According to DFT-r2SCAN, Co2PtPd (#123) has a V/N of 13.3 Å^3/atom.